{"compound": "zinc blende ZnSe", "system": "carbon replacing selenium, 1/16 substitution", "method": "r2SCAN", "remark": "doubtful: the moment doesn't fit the electron count, so bands are partly filled on this k-mesh", "M_tot per cell [μ_B]": 0.889, "highest spin magnetic moment among all atomic sites [μ_B]": 0.288}
{"compound": "N₈NbO₄Si₇", "space_group": "P1, No. 1", "system": "well-separated dopants", "method": "BEEF-vdW", "M_tot per cell [μ_B]": 2, "highest spin magnetic moment among all atomic sites [μ_B]": 0.733}
{"compound": "CoH₆LiNa₂", "space_group": "P3̄m1, No. 164", "system": "neutral antisite lithium on the cobalt sublattice, 60 atoms/cell", "method": "PBEsol", "M_tot per cell [μ_B]": 2, "highest spin magnetic moment among all atomic sites [μ_B]": 0.268}
{"compound": "hexagonal lanthanum(III) bromide", "system": "oxygen replacing bromine, doped with 8.33% oxygen", "method": "r2SCAN", "M_tot per cell [μ_B]": 1, "highest spin magnetic moment among all atomic sites [μ_B]": 0.506}
{"compound": "NaP₂S₆Sc", "space_group": "Fdd2, No. 43", "system": "iodine replacing sulfur (site 2 of 3), 1/24 substitution", "method": "r2SCAN+D3(BJ)", "M_tot per cell [μ_B]": 1, "highest spin magnetic moment among all atomic sites [μ_B]": 0.221}
{"compound": "Mg₂O₇Zn₅", "space_group": "R3̄m, No. 166", "system": "aluminum replacing zinc (site 2 of 3), doped with 20% aluminum", "method": "PBEsol", "remark": "doubtful", "M_tot per cell [μ_B]": 0.100, "highest spin magnetic moment among all atomic sites [μ_B]": 0.031}
{"compound": "strontium orthostannate (Sr₂SnO₄)", "space_group": "P4₂/ncm, No. 138", "system": "vanadium replacing tin, 1/4 substitution", "method": "BLYP", "M_tot per cell [μ_B]": 1, "highest spin magnetic moment among all atomic sites [μ_B]": 0.897}
{"compound": "Li2HfTeO6", "space_group": "R3", "system": "N substituting for O (4-fold site), 1 in 24", "method": "optB88-vdW", "M_tot per cell [μ_B]": 1, "highest spin magnetic moment among all atomic sites [μ_B]": 0.545}